Simulation summary

O_i at the 90° Shockley partial in germanium (space group Fd-3m) (Burgers vector 1/6⟨112⟩, line along ⟨110⟩, glide plane (111), core structure: glide set, with the double-period reconstruction, one defect per 16.1 Å of line) was studied in DFT-r2SCAN, where its nearest-neighbor distance of O at the dislocation core, charge state 0 equals 1.79 Å, its q_Löwdin(O) at the dislocation core, defect charge q = 0 equals -0.73 e, its distance from the dislocation core center to the most stable site, q = 0 equals 2.9 Å and its ΔV/V (Voronoi) of its most favorable site in the clean core (q = 0) equals 4.9 %.
Within DFT-r2SCAN, the point defect Co_i in B20 ruthenium monosilicide is found to have a Co–Si nearest-neighbour bond length for charge +1 of 2.05 Å and a Co–Si nearest-neighbour bond length for charge -1 of 2.04 Å.
Within ωB97X-D3(BJ), the product complex of the gas-phase silylation Ru(CH3)Cp(CO)2 + SiH4 → Ru(SiH3)(CH3)(CO)2 + CpH (singlet spin state) is found to have a molar entropy at 298 K and 1 bar referenced to the isolated reactants of -150.9 J/(mol K) and a net Hirshfeld charge on the first reactant moiety of 0.09 e.
Within RPBE on rescaled PBEsol geometries, platinum (557) (space group Fm-3m) (stepped surface with (111) terraces, unreconstructed) (remark: not checked against measurements) is found to have a vacuum work function of 5.5 eV. Experimentally, Pt (fcc, Fm-3m) has a work function of 5.65 eV (polycrystal).
a shorted parallel-plate capacitor made of (0001)-oriented WZ Al0.67Sc0.33N and (111)-oriented, carbon-terminated TiC electrodes (film thickness 8 cation layers, ordered zigzag chains of the minor cation, B1-TiC constrained to the film's in-plane lattice, one domain) was studied in r2SCAN+rVV10 (remark: not checked against measurements; the electrode is strained by up to 7.1%; an electrode reconstructed; an interface reacted; a band edge is near the Fermi level in r2SCAN+rVV10, so carriers may spill into the film), where its out-of-plane electric field E_z inside the film (negative if antiparallel to P) equals -8.7 MV/cm.
Within transition-state theory on r2SCAN+rVV10, tetrakis(dimethylamido)hafnium adsorbed on a full inhibitor layer of butanethiol (bound by BuSH → C4H9S* + H*; 5.1 per nm²), less one molecule per cell, on bare TiSi2(001) in the C54 phase (simulation cell cross-section 1.57 nm²) (remark: not checked against measurements; the slab has a lower form; with estimated vibrations) is found to have an Arrhenius desorption activation energy of the intact molecule at 250 °C of 0.69 eV, a base-10 logarithm of the Arrhenius A factor for non-dissociative desorption in s⁻¹ at 250 °C of 19.1, a log10 of the first-order rate constant for molecular desorption in s⁻¹ at 150 °C of 10.9 and a log10 of the first-order rate constant for molecular desorption in s⁻¹ at 250 °C of 12.5.
L12-ordered Au3Cu was studied in DFT-PBEsol (remark: not checked against measurements), where its ρ₀ × λ, isotropic constant electron mean free path equals 10.9 ×10⁻¹⁶ Ω m².
Within DD-r2SCAN, the (V_Si + V_Si) complex in elemental silicon-I (spin magnetic moments of 1 and 0 μB in charge states -1 and -2, respectively) (remark: the spin is unsure; may be a broken-symmetry spin state; such values missed their lab check) is found to have an E_rel (q = -1, from the q = -2 geometry) of 0.15 eV, a Huang–Rhys factor S for relaxation in charge state -1 from the geometry of charge state -2 of 12, an accepting-mode phonon energy ħΩ for charge state -1, along the -1/-2 configuration coordinate of 12 meV, an E_rel (q = -2, from the q = -1 geometry) of 0.18 eV, a Huang–Rhys factor S for relaxation in charge state -2 from the geometry of charge state -1 of 13 and an accepting-mode phonon energy ħΩ for charge state -2, along the -1/-2 configuration coordinate of 14 meV.
antipolar o-ZrO2 (Pbca) with 3.12% Ba cation substitution compensated by 1.56% vacancies on the O sublattice (epitaxially strained to the (111) plane of the polar phase at +3% biaxial strain, in its own lowest-energy orientation, single Zr31BaO63 SQS) was studied in HSE06 on r2SCAN+rVV10 geometries (remark: not checked against measurements), where its energy relative to the polar orthorhombic Pca2_1 film equals 11.1 meV per formula unit.
Within DFT-r2SCAN, the (V_O + In_Hf) complex in baddeleyite-type hafnium(IV) oxide (charge state +1, at the O site coordinated by 3 Hf at 2.04–2.14 Å) (remark: such values missed their lab check, which had only other elements; the frozen core may make Hf's shifts 10 to 20% too large) is found to have an initial-state Hf 4f core-level binding energy shift relative to the pristine crystal for an atom 2.8 Å from the defect center of 0.25 eV, an initial-state Hf 4f core-level binding energy shift relative to the pristine crystal for an atom 3.2 Å from the defect center of 0.38 eV, an initial-state Hf 4f core-level binding energy shift relative to the pristine crystal for an atom 4.4 Å from the defect center of 0.02 eV and an initial-state Hf 4f core-level binding energy shift relative to the pristine crystal for an atom 5.2 Å from the defect center of 0.44 eV.
H2 on Al-terminated θ-CuAl2(001) with 4.8 preadsorbed N(CH3)2 per nm² (cell cross-section 1.46 nm^2) was studied in rev-vdW-DF2 (remark: this method missed its lab check on clean surfaces; the surface itself rearranges; the search may have missed a lower arrangement of the layer), where its adsorbate binding energy (negative = attractive) equals -0.06 eV and its change in adsorbate binding energy from the clean surface (positive = weakened, negative = strengthened) equals -0.01 eV.
Within r2SCAN+rVV10, MoO2Cl2 adsorbed on a full inhibitor layer of chlorotrimethylsilane (bound by SiMe3Cl → SiC3H9* + Cl*; 2.0 per nm²) on clean molybdenum (110) surface (simulation cell cross-section 1.54 nm²) (remark: the inhibitors move aside, over an unknown barrier) is found to have a shortest oxygen–molybdenum distance, from the molecule to the surface of 2.06 Å, a smallest adsorbate–substrate Mo–Mo separation of 2.57 Å, a h(Mo) of the precursor above the uppermost heavy atom of the unperturbed layer of -1.4 Å and a net Bader charge on the adsorbed molecule of -2.05 e.
anatase TiO2 with 1 Lu for Ti and 1 interstitial H in 8 formula units (lowest arrangement found, stress-free) was studied in DFT-PBEsol (remark: the same calculation in r2SCAN+rVV10 missed its lab check; these methods wrongly put other TiO2 phases below rutile), where its E_rel (rutile reference) equals -34.9 meV per formula unit.
Within ωB97M-V/SMD//B3LYP-D4, the second transition state in the aqueous cleavage of the Si-O bond of SiF3-OPO(OH)2 (a cluster model of phosphosilicate glass) by F⁻ (3 further explicit waters, etchant at 1 mol/L, associative path; at this point: H transfer) is found to have a bond order (Wiberg) of the Si–O linkage to the departing fragment of 0.62, an IAO atomic charge at the Si centre of 2.03 e and a charge of the departing O atom in the intrinsic atomic orbital basis of -0.98 e.
Within DFT-r2SCAN, interstitial O in amorphous In-Ga oxide (In:Ga = 3:1) (at a site where it rests at charge 0 as a peroxide ion, with O bonded to In at 2.13 Å, In at 2.32 Å, In at 2.38 Å, and O bonded to In at 2.14 Å, In at 2.15 Å) (remark: a learned potential made the glass; not checked against measurements, and a related check on crystals missed; a single hole may be bound too weakly; one site in one model; includes a lasting rearrangement of the glass) is found to have a correlation energy U of -0.02 eV.
Within B2GP-PLYP-D3(BJ)//ωB97X-D3(BJ), the gas-phase dissociative ionization e⁻ + SnPhCl3 → SnCl3⁺ + Ph + 2 e⁻ (remark: not checked against measurements) is found to have a minimum energy thermochemically required for the reaction at 0 K of 12.05 eV.
Within DFT-r2SCAN, an O atom (bonded to 3 Ga; 3.94 Å from the defect) at interstitial H (charge +1; as a hydroxyl; nearest metals Ga at 2.5 Å, Ga at 2.6 Å, Ga at 2.9 Å, Ga at 3.0 Å and Ga at 3.3 Å) in Ga2O3 with an amorphous structure (remark: such values missed their lab check; a learned potential made the glass) is found to have a C_Q (e²qQ/h) of ¹⁷O of 5.45 MHz and an asymmetry η_Q of the quadrupole coupling tensor of 0.33.
Within r2SCAN+rVV10, wurtzite-structure AlN with 33.3% of its cation sites occupied by Sc ((0001) thin film under 0% biaxial strain, one quasirandom Al32Sc16N48 supercell) (remark: not checked against measurements) is found to have an a of 3.262 Å and a unit-cell parameter c of 4.996 Å.
Within r2SCAN with semicore states, an O atom (bonded to 2 Ga and 1 Zn at 1.85 to 2.04 Å) in low-density amorphous structure of InGaZnO4 at 4.75 grams per cubic centimetre (pristine, quenched model 1) (remark: such values missed their lab check; a learned potential made the glass) is found to have a C_Q (e²qQ/h) of ¹⁷O of 4.28 MHz.
an O vacancy near the interface of amorphous Al2O3 on cubic bixbyite In2O3(001) (7.3 Å into the bixbyite In2O3 from interface 1, at a site bonded to 4 In) was studied in DFT-HSE06 (remark: one site in one model; one charge is only metastable; not converged with the cell's size; this method missed its lab check), where its charge-transition level (+2/+1) above the valence band edge of bixbyite In2O3 equals 2.66 eV, its transition level below conduction band of bixbyite In2O3 (+2/+1) equals -0.06 eV, its (+2/+1) charge transition level above the a-Al2O3 VBM equals 2.75 eV and its E_C − E_t (+2/+1, a-Al2O3) equals 2.68 eV.
Within harmonic transition-state theory on rev-vdW-DF2, the reaction CH3CHCH* → CH3CCH* + H* on Si-terminated CoSi2(111) (remark: this method missed its lab check on barriers) is found to have a log₁₀ of the forward rate constant k_f (s⁻¹) at 200 °C of 4.1, a log₁₀ of the forward rate constant k_f (s⁻¹) at 300 °C of 5.7, a log₁₀ of the forward rate constant k_f (s⁻¹) at 400 °C of 6.8 and a log10(k_rev/s⁻¹) at 300 °C, per site at unit coverages of 4.3.
Within transition-state theory on HSE06-D3(BJ)//r2SCAN+rVV10, the reaction BCl3 → BCl2* + Cl* on amorphous Al2O3 with 7.2 OH per nm² (1.11 nm² cell, gas at 10 Pa) (remark: r2SCAN+rVV10 missed its lab check on sticking probabilities; includes a surface proton's move; one patch of a glass that a learned potential made; other bonds change too; the product can fall back, so it assumes a further step that takes 1 s; the slab has a lower form) is found to have a log10(r_net / s⁻¹) per site at 150 °C, competing reactions neglected of -4.0, a log10(r_net / s⁻¹) per site at 250 °C, competing reactions neglected of -3.2, a log10(r_net / s⁻¹) per site at 350 °C, competing reactions neglected of -2.7 and a log10(r_net / s⁻¹) per site at 450 °C, competing reactions neglected of -2.7.
Within LC-ωPBE-D3(BJ)/SMD//B3LYP-D4, the wet-etch step in which aqueous F⁻ breaks the Nb-O bond of the Nb2O5 cluster model NbO(OH)2-ONbO(OH)2 (alternative path (not the lowest found) with the incoming ligand adding to the metal first, 3 extra explicit waters, 1 M etchant) (remark: this method missed its lab check; the metal has fewer neighbors than in many solids, so may react far more easily than its film; the metal may hold too few waters; ωB97M-V's barriers on metals are below measured ones; forms with a further bridge, which can be much lower, were left out) is found to have a Gibbs free energy barrier at 25 °C (largest rise from the reactants or any preceding minimum) of 55.4 kJ mol⁻¹.
Within transition-state theory on ωB97M-V//r2SCAN+rVV10, the reaction O-[C3H9Si]* + ZrCl4 → O-ZrCl3* + [C3H9Si]Cl at a full inhibitor layer of (dimethylamino)trimethylsilane (bound by SiMe3(NMe2) + H* → SiC3H9* + C2H7N; 2.8 per nm²), less one molecule per cell, on amorphous SiO2 with 4.1 OH/nm² (1.45 nm² supercell, gas pressure 10 Pa) (remark: not checked against measurements; one patch of a glass that a learned potential made; the slab has a lower form; with estimated vibrations) is found to have a common logarithm of the forward reaction rate coefficient (per second, from the adsorbed state) at 250 °C of -1.8.